Calculated properties

intermetallic NaIn (space group Pm-3m) by DFT (LDA) (remark: doubtful) => energy of mixing from Na and In in the Im-3m structure -90.20 meV/atom
intermetallic NaIn3 (space group Fm-3m) by DFT (LDA) (remark: doubtful: the cell and its end members may not have kept one structure) => energy of mixing from Na and In in the Im-3m structure -114.3 meV/atom